According to PBEsol, GdCuSTe (R3̄m) (+1% [0001] uniaxial strain, lateral dimensions fixed) has a direction-averaged hole mass mh (harmonic mean) of 0.528 mₑ, a largest on-site spin moment of 6.749 Bohr magnetons, a strain-induced change in total energy of 0.537 meV per atom and a uniaxial tensile stress (negative in compression) of 0.915 GPa.
According to LDA, NaAu₃ZrTe₄ (P4̄2m) (biaxial ε∥ = -2.4%, (100) plane) has a direction-averaged hole mass mh (harmonic mean) of 0.584 mₑ.
At the PBEsol level, HgZn₅S₄Te₂ (R3) shows a direction-averaged hole mass mh (harmonic mean) of 0.260 mₑ, a GH of 26.48 GPa, a Young's modulus E in the Hill approximation of 69.77 GPa, an elastic stiffness constant C11 of 101.4 GPa and an elastic stiffness constant C12 of 48.17 GPa.
At the r2SCAN+D3(BJ) level, SnI₂O₃S₂ (P3₁21) shows a direction-averaged hole mass mh (harmonic mean) of 1.274 mₑ.
At the rMS-RPBEl level, La2S2Se (R-3m) shows a direction-averaged hole mass mh (harmonic mean) of 1.017 mₑ.
According to r2SCAN+D3(BJ), Ga8TeSe4S3 (P3m1) has a direction-averaged hole mass mh (harmonic mean) of 0.273 mₑ.
According to PBEsol, HfPtO₄ (I4₁md) has a direction-averaged hole mass mh (harmonic mean) of 1.523 mₑ, a GH of 81.80 GPa, a Young's modulus E in the Hill approximation of 220.3 GPa, an elastic stiffness constant C11 of 459.9 GPa and an elastic stiffness constant C12 of 25.17 GPa.
According to LDA, MgGa2SnN4 (Pmm2) (remark: doubtful) has a direction-averaged hole mass mh (harmonic mean) of 1.228 mₑ.
According to r2SCAN, Be₂BO₃H (R3̄c) (biaxial ε∥ = +3%, (0001) plane) has a direction-averaged hole mass mh (harmonic mean) of 1.537 mₑ and an average of the two in-plane principal stresses (tension taken as positive) of 11.48 GPa.
According to EV93, In₃Al₂Sb₂As₃ (Imm2) has a direction-averaged hole mass mh (harmonic mean) of 0.116 mₑ.
At the PBEsol level, a freestanding sheet of WSeTe shows a direction-averaged hole mass mh (harmonic mean) of 0.539 mₑ and a mean 2D Young's modulus of 110.7 N/m.
At the r2SCAN level, PbSnMgSe₃ (Imm2) (remark: doubtful) shows a direction-averaged hole mass mh (harmonic mean) of 0.301 mₑ.
At the N12 level, SiSe2 (Ibam) shows a direction-averaged hole mass mh (harmonic mean) of 1.613 mₑ.
At the r2SCAN level, CaTiSeO6 (P-31c) shows a direction-averaged hole mass mh (harmonic mean) of 4.176 mₑ and a ΔE relative to the P312 configuration of -3.224 meV per atom.
According to r2SCAN, In₂Ga₃Al₂P₇ (R3m) (ε_[11̄00] = +1.5%, uniaxial) has a direction-averaged hole mass mh (harmonic mean) of 0.318 mₑ, a strain-induced change in total energy of 1.853 meV per atom and a uniaxial tensile stress (negative in compression) of 1.851 GPa.
At the r2SCAN+D3(BJ) level, O1-NiO₂ (P3̄m1) (+1.6% [11̄00] uniaxial strain, lateral dimensions fixed) (remark: doubtful) shows a direction-averaged hole mass mh (harmonic mean) of 3.249 mₑ.
At the LDA level, C₁₆H₁₀ZnN₄S₄ (C2) (biaxial ε∥ = +2%, (010) plane) shows a direction-averaged hole mass mh (harmonic mean) of 4.388 mₑ.
According to r2SCAN, ordered Sn₀.₁₂₅Ge₀.₁₂₅Si₀.₇₅ (I4̄) (biaxial ε∥ = +1.2%, (100) plane) has a direction-averaged hole mass mh (harmonic mean) of 0.178 mₑ, a strain-induced change in total energy of 3.048 meV per atom and an average of the two in-plane principal stresses (tension taken as positive) of 1.848 GPa.
According to r2SCAN, AgBGeS₄ (I4̄) has a direction-averaged hole mass mh (harmonic mean) of 2.164 mₑ and a 50th-percentile optical transition energy of 5.732 eV.
According to r2SCAN+D3(BJ), OCl2 (I41/amd) (at 1 GPa) (remark: doubtful) has a direction-averaged hole mass mh (harmonic mean) of 1.895 mₑ.
According to r2SCAN+D3(BJ), HP1-SiS₂ has a direction-averaged hole mass mh (harmonic mean) of 1.501 mₑ.
According to mBJ, Cu₃AuS₂ (R32) (ε_[0001] = +3%, uniaxial) has a direction-averaged hole mass mh (harmonic mean) of 1.816 mₑ.
According to r2SCAN, pseudowollastonite-type SrSiO₃ (biaxial ε∥ = -1.5%, (010) plane) (remark: doubtful) has a direction-averaged hole mass mh (harmonic mean) of 4.721 mₑ.
At the r2SCAN level, Ga₅N₂P₂As (C222₁) shows a direction-averaged hole mass mh (harmonic mean) of 0.220 mₑ and a ΔE relative to the Imm2 configuration of -0.611 meV per atom.
At the optPBE-vdW level, ZnN6 (C2) (-3% biaxial strain in the (001) plane, other dimensions held) shows a direction-averaged hole mass mh (harmonic mean) of 1.727 mₑ.
At the r2SCAN level, Ag₂HfS₂Se (C2/m) (ε_[010] = -2%, uniaxial) shows a direction-averaged hole mass mh (harmonic mean) of 0.629 mₑ, a strain-induced change in total energy of 1.982 meV per atom and a uniaxial tensile stress (negative in compression) of -1.380 GPa.
At the SCAN level, Ga5AlP2As4 (Pmm2) (+3.6% shear strain between [010] and [001]) shows a direction-averaged hole mass mh (harmonic mean) of 0.181 mₑ, a strain-induced change in total energy of 5.537 meV per atom and a shear stress τ of 2.242 GPa.
At the r2SCAN level, Na₂BaSrB₂O₆ (Cm) (remark: doubtful) shows a direction-averaged hole mass mh (harmonic mean) of 2.244 mₑ.
According to GFN1-xTB (tight binding), SiC (P3m1) (ε_[11̄00] = +2%, uniaxial) has a direction-averaged hole mass mh (harmonic mean) of 0.966 mₑ, a strain-induced change in total energy of 4.874 meV per atom and a uniaxial tensile stress (negative in compression) of 6.908 GPa. Experiment gives unstrained SiC (α, hexagonal, P63mc) a hole mass of 1 m_e.
At the PBEsol level, Rb₂SCl₄Br₂ (I4/mmm) shows a direction-averaged hole mass mh (harmonic mean) of 1.467 mₑ.
According to r2SCAN+D4, Sr₃Bi₂Se₄Te₂ (R3̄m) has a direction-averaged hole mass mh (harmonic mean) of 0.803 mₑ.
According to r2SCAN, NaAgMnTe₂ (Cm) (at 0.5 GPa) has a direction-averaged hole mass mh (harmonic mean) of 0.363 mₑ and a largest on-site spin moment of 4.344 Bohr magnetons.